r²SCAN molecular dynamics gives the recoil ejection of H from the surface of Si(100)-(2×1), with one H on each dimer atom, then modified (added HF: 5.1 per nm²) (kick along the outward normal to the H atom, which has 1 H-Si bond to the surface and is outermost, 1.18 nm² cell at 0 K, one trajectory after a recoil of 4.345 eV) an upward displacement of the H atom at 1.93 fs of 0.54 Å, an upward displacement of the H atom at 4.25 fs of 1.06 Å, an upward displacement of the H atom at 7.39 fs of 1.55 Å, an upward displacement of the H atom at 12.28 fs of 2.07 Å and an upward displacement of the H atom at 18.38 fs of 2.54 Å.